Simulation summary

tetragonal Ba2TiPbO6 (P4/mmm, no. 123) | DFT (PBEsol) | ρ 7.317 g cm⁻³ | mean nearest-neighbor separation 2.180 Å | a 4.149 Å | lattice parameter c 8.249 Å | average distance from the Pb site to its 6 nearest neighbors 2.121 Å